DFT results

* xenon (Xe) in Fm-3m, #225: r²SCAN+D3(BJ) volume 61.2 Å³ per atom
* Ba4Al6O12Te in I-43m: r²SCAN volume 19.3 Å³ per atom
* Nb1 Pd1 Si1 in Pnma, #62, [100] axis strained uniaxially by +1%: r²SCAN volume 15.1 Å³ per atom
* wolframite-type scandium tantalate in P2/c, #13: GGA-PBEsol volume 11.6 Å³ per atom
* Ni7 Pd1 Si8 in Cm, #8: r²SCAN volume 12.3 Å³ per atom
* Mn2IrRh2PtAl2 in P-4m2: SevenNet-0 (machine-learned potential) volume 14.1 Å³ per atom
* Au4 Pt1 Y1 in F-43m, #216: HSE06 volume 19.0 Å³ per atom
* Nb2Co2In in P4/mbm, +3% uniaxial strain along [100]: GAM volume 15.7 Å³ per atom
* Co2 Ni7 Pt2 in C2/m, #12: PET-OMat-S (machine-learned potential) volume 11.8 Å³ per atom
* SrCaTe4 in P4/nbm: GGA-PBEsol volume 31.7 Å³ per atom
* Al7 Co2 Ni3 Pt2 in P4/mmm, #123, (001) in-plane biaxial strain of +2%: GGA-PBEsol volume 12.4 Å³ per atom
* Hg3 Se4 Te2 Zn3 in P3m1, #156, (0001) in-plane biaxial strain of +1%: SOGGA volume 27.4 Å³ per atom